DFT results

Within r2SCAN+SOC, a Nb dopant on a Zr site (NbZr) (14-fold site) in trigonal Zr$_{6}$RuBi$_{2}$ (space group No. 157) (1 of 18 replaced) is found to have an electronic density of states near the Fermi level (within about 0.4 eV) of 0.829 states/eV per atom.
Within v2-sregTM, Zr2InGa2 (space group P4/mbm) is found to have an electronic density of states near the Fermi level (within about 0.4 eV) of 0.476 states/eV per atom.
Within DFT (LDA), a Pb dopant on an Al site (PbAl) (site 1 of 3) in tetragonal Sr$_{2}$Ag$_{3}$ZnAl$_{4}$ (space group No. 115) (25% Pb-doped) is found to have an electronic density of states near the Fermi level (within about 0.4 eV) of 0.449 states/eV per atom.
Within DFT-PBEsol, a neutral Zr vacancy (site 2 of 2) in Zr2Ti2NbN5 (space group R3m) (40-atom cell) (remark: doubtful: the cells may differ in a second way, such as a distortion that only some of them made, so their differences needn't come from the stated change) is found to have an electronic density of states near the Fermi level (within about 0.4 eV) of 0.351 states/eV per atom.
Within DFT-HSE06, orthorhombic FeCoNi (space group No. 62) is found to have an electronic density of states near the Fermi level (within about 0.4 eV) of 0.437 states/eV per atom, a spin polarization near E$_{F}$ of -52.22 % and a highest spin moment of any atom of 3.161 μ_B.
CaRh2P2 (space group I4/mmm) was studied in DFT-HSE06, where its electronic density of states near the Fermi level (within about 0.4 eV) equals 0.382 states/eV per atom.
Within r2SCAN+SOC, hexagonal LaAuSi (space group No. 194) is found to have an electronic density of states near the Fermi level (within about 0.4 eV) of 0.479 states/eV per atom.
Within GAM, a neutral H interstitial (H$_{i}$) in tetragonal Ba$_{7}$BiSb$_{2}$O$_{2}$ (space group No. 139) (cell size N$_{atoms}$ = 24) is found to have an electronic density of states near the Fermi level (within about 0.4 eV) of 0.282 states/eV per atom.